DFT results

[HSE06 hybrid DFT] CdHgTe2 (R3m), (11-20) surface, 7.0 Å film: VBM depth below vacuum = 5.5 eV
[DFT (PBEsol)] Ag1 As1 O2 (C2), (001) surface, film 6.3 angstroms in thickness: VBM depth below vacuum = 5.2 eV
[revPBE] In1 Sb3 Se3 Te3, two-dimensional (2D) nanosheet (remark: doubtful): VBM depth below vacuum = 5.2 eV
[DFT (PBEsol)] ordered Si₁.₅Ge₀.₅C (C2), (100) surface, film 5.0 angstroms in thickness: VBM depth below vacuum = 4.3 eV